{"formula": "Ba2Bi2O2Se3", "sg": "No. 12", "case": "+1.5% uniaxial strain along [010]", "xc": "DFT (PBEsol)", "a-axis length [Å]": 13.82, "b-axis lattice constant [Å]": 4.232, "cell length c [Å]": 9.740, "ρ [g/cc]": 6.748, "mean distance to the closest neighbouring atom [Å]": 2.493, "minimum first-shell distance around Ba [Å]": 2.604}